Computed values

[optB88-vdW] MgLuAlO4(11-20) slab (R3m), 6.7 Å thick: electron affinity = 2.18 eV
[r²SCAN] Heusler CeCu2In(110) slab, 7.0 Å thick: density of states within about 0.2 eV of the Fermi level = 1.958 states/eV per atom, spin polarisation near the Fermi level = 58.03 %, largest spin moment on one atom = 0.791 μB
[vdW-DF2] VMoPd (P4/nmm): density of states within about 0.4 eV of the Fermi level = 1.036 states/eV per atom
[r2SCAN+D4] GaAl5P6 (P31m), indium replacing aluminum (site 1 of 2), 1 out of 15: calculated widest gap near the Fermi level = 2.007 eV, calculated gap between filled and empty levels = 2.007 eV